[DFT-r2SCAN] CsBrO3 in R3m: static relative permittivity = 5.6